Sn4As7N in R3 by PBEsol (remark: doubtful: the cell is unstable against strain in DFT) → elastic stiffness constant C11 78.86 GPa, elastic stiffness constant C12 58.80 GPa, elastic stiffness constant C13 42.05 GPa, elastic stiffness constant C33 99.06 GPa, elastic stiffness constant C44 -0.28 GPa
BiSeO in I4/mmm by r²SCAN → elastic stiffness constant C11 135.2 GPa, elastic stiffness constant C12 75.82 GPa, elastic stiffness constant C13 41.73 GPa, elastic stiffness constant C33 120.1 GPa, elastic stiffness constant C44 -1.89 GPa
InB4P5 in R3m by PET-OMat-S (machine-learned potential) (remark: doubtful: the cell is unstable against strain in DFT) → elastic stiffness constant C11 242.6 GPa, elastic stiffness constant C12 51.89 GPa, elastic stiffness constant C13 11.83 GPa, elastic stiffness constant C33 101.0 GPa, elastic stiffness constant C44 -33.90 GPa
LiBaTlSb2 in I-4m2 by MACE-MPA-0 (machine-learned potential) → elastic stiffness constant C11 42.63 GPa, elastic stiffness constant C12 15.27 GPa, elastic stiffness constant C13 17.62 GPa, elastic stiffness constant C33 45.02 GPa, elastic stiffness constant C44 -1.01 GPa
Pt4GaSn in P4/mmm by HSE06 → elastic stiffness constant C11 196.2 GPa, elastic stiffness constant C12 168.0 GPa, elastic stiffness constant C13 175.8 GPa, elastic stiffness constant C33 160.4 GPa, elastic stiffness constant C44 51.29 GPa
Mg2Zr3Cu in P4/mmm by PBEsol (remark: doubtful: the cell is unstable against strain in DFT) → elastic stiffness constant C11 74.53 GPa, elastic stiffness constant C12 93.94 GPa, elastic stiffness constant C13 69.69 GPa, elastic stiffness constant C33 97.26 GPa, elastic stiffness constant C44 58.30 GPa
BaLaNO in R3m by PBEsol (remark: doubtful: the cell is unstable against strain in DFT) → elastic stiffness constant C11 141.3 GPa, elastic stiffness constant C12 88.96 GPa, elastic stiffness constant C13 61.40 GPa, elastic stiffness constant C33 158.4 GPa, elastic stiffness constant C44 -3.54 GPa
K2TiRuF6 in Fm-3m by PBEsol (remark: doubtful) → elastic stiffness constant C11 61.35 GPa, elastic stiffness constant C12 54.40 GPa, elastic stiffness constant C44 -2.75 GPa, largest single-site spin moment (m_max) 2.259 Bohr magnetons
TlS3Cl in R3m by PBEsol → elastic stiffness constant C11 -44.85 GPa, elastic stiffness constant C12 109.6 GPa, elastic stiffness constant C13 7.81 GPa, elastic stiffness constant C33 55.78 GPa, elastic stiffness constant C44 -0.89 GPa
HfSiCSn in R3m by PET-OMat-S (machine-learned potential) (remark: doubtful: the cell is unstable against strain in DFT) → elastic stiffness constant C11 140.3 GPa, elastic stiffness constant C12 66.57 GPa, elastic stiffness constant C13 51.48 GPa, elastic stiffness constant C33 269.3 GPa, elastic stiffness constant C44 -56.25 GPa
KScSSe in P3m1 by PET-OMat-S (machine-learned potential) (remark: doubtful: the cell is unstable against strain in DFT) → elastic stiffness constant C11 69.14 GPa, elastic stiffness constant C12 23.93 GPa, elastic stiffness constant C13 21.53 GPa, elastic stiffness constant C33 92.80 GPa, elastic stiffness constant C44 -16.83 GPa
GePb2C2Sn in I-4m2 by PBEsol (remark: doubtful: the cell is unstable against strain in DFT) → elastic stiffness constant C11 111.5 GPa, elastic stiffness constant C12 36.22 GPa, elastic stiffness constant C13 62.51 GPa, elastic stiffness constant C33 67.42 GPa, elastic stiffness constant C44 -66.11 GPa